First-principles data

* ZnInGaO4 (R3m), potassium-on-zinc substitution, each chemical potential set to the energy per atom of the pure element: DFT-HSE06 (remark: a lower state may be missing; not checked against measurements) formation energy with the Fermi level at midgap 3.23 eV, ground-state defect charge for E_F − E_V = E_g/2 -1 e, defect formation energy of the +1 charge state for E_F at the valence band edge 4.02 eV, defect formation energy of the 0 charge state for E_F at the valence band edge 4.04 eV, defect formation energy of the -1 charge state for E_F at the valence band edge 4.75 eV
* α-cristobalite SiO2(101) with 2.4 OSiMe3 and 2.4 OH per nm², band of the bend of OH bonded to Si (mixed with the rock of CH3 bonded to Si; Si-O stretch of OH bonded to Si; 2 modes per cell), 1.6 nm² cell: DFT-PBEsol (remark: such values missed their lab check in r2SCAN+rVV10; one of several forms of this termination; less sure, as it couples to atoms that were held) intensity-weighted average harmonic wavenumber 812 cm-1